Calculated properties

Formula & System & Method & Remark & Result \\
\hline
Ti(C$_{6}$H$_{6}$)$_{2}$(NH$_{3}$) on the mixed nitrogen/titanium-terminated TiN (100) surface & - & rev-vdW-DF2 & - & maximum Ti–C bond distance in the adsorbate 2.43 angstrom; d$_{max}$(C-C) within the adsorbate 1.44 angstrom; d(Ti–N) in the adsorbate 2.40 angstrom \\
amorphous Si3N4 with 4.3 F and 4.3 NH per nm² & surface Si atom (bonded to 4 N, and to O of the adsorbate; 1.5 Å below the adsorbate-free surface's top heavy atom) beside reacted acetic acid (split into C2H3O2 (on Si) and H (on N)), coverage 0.86 per nm² & r²SCAN on r²SCAN+rVV10 geometries & one small patch, and a learned potential made the glass; the surface is metastable, as it has a lower form; other products may be lower & net Bader charge of the silicon atom in the ground state 3.09 e; q$_{Bader}$(Si) with the core hole (hole charge included) 2.94 e \\
HfAl$_{2}$O$_{5}$ in the amorphous state & reaction Al-O + HCl → Al-Cl + H-O of one molecule with one Al-O bond, single reactive Al–O bond (1.99 Å, chosen for low TS energy), attacked Al coordinated to 5 O, leaving O coordinated to 2 Al and 1 Hf, making 86° and 130° with the bond, in the post-reaction structure & r²SCAN+rVV10 & a learned potential made the glass; other bonds change too; the molecule falls apart with no barrier & Al(attacked)–O(leaving) distance 3.33 angstrom; Al(attacked)–Cl(molecule) distance 2.75 angstrom; separation between the incoming molecule's Cl and the transferred H 3.72 angstrom; O···H distance (leaving atom to transferred atom) 1.01 angstrom \\
aqueous scission of the silicon–nitrogen bond in Si(CH$_{2}$SiH$_{3}$)(OH)$_{2}$-NHSiH$_{3}$ (a molecular model for SiCN) by H$_{3}$PO$_{4}$ in the presence of H$_{3}$O⁺ & microsolvated by 3 additional H2O, c(preassociated etchant) = 1 mol/L, associative path & ωB97M-V/C-PCM//B3LYP-D4 & this method missed its lab check & ΔG$_{RC}$ relative to isolated reactants (T = 25 °C) 14.9 kJ/mol; G$_{rel}$ of the 1st TS (forming Si–O bond, 25 °C, zero at separated reactants) 51.0 kJ/mol; ΔG of the adduct intermediate with respect to the separate reactants at 25 °C 20.7 kJ/mol; Gibbs free energy of the product complex relative to the separated reactants at 25 °C -51.1 kJ/mol \\
amorphous In-Ga-Zn-O (In:Ga:Zn = 1:4:1) & 12 O atoms (those within 4 Å of the defect) at interstitial H (charge -1; as H on metal; nearest metals Ga at 1.6 Å, Ga at 1.6 Å, Ga at 2.5 Å, Ga at 3.1 Å and Ga at 3.3 Å) & DFT (r2SCAN) & not checked against measurements; a learned potential made the glass; usually not the lowest form at this charge; includes a lasting rearrangement of the glass; without the cell's charged background, about 0.2 eV higher per unit of positive charge & average defect-induced change in the initial-state O 1s binding energy of the same atoms -0.01 eV \\
single zirconium solute atom on a substitutional site 3.7 Å below the (110) surface of copper & - & r²SCAN+rVV10 on rescaled rev-vdW-DF2 geometries & the same calculation in rev-vdW-DF2 missed its lab check on pure metals & E$_{f}$(Zr_Cu) with respect to solid Zr and Cu 0.65 eV \\
zincite (ZnO) & Si–N defect pair (Si$_{\mathrm{Zn}}$–N$_{\mathrm{O}}$), charge +1, Cs symmetry, local vibrational mode: the 6th highest of 10 & DFT (r2SCAN) & its lab check passed, but had no case like this; may lie within the host's longitudinal optical band & harmonic vibrational wavenumber 591 cm^-1; harmonic LVM frequency ω with ³⁰Si instead of ²⁸Si as the defect Si atom 591 cm^-1 \\
monoclinic HfO$_{2}$ & interstitial Ag atom (Ag$_{\mathrm{i}}$), charge +2, spin 1/2, about Ci symmetry, nucleus: Ag with 4 O at 2.07 Å and 2 Hf at 2.59 Å, part of the defect and with the most spin & r²SCAN on HSE06 geometries & - & ∫(ρ↑ − ρ↓) dV over the atom's Voronoi cell 0.379 electrons \\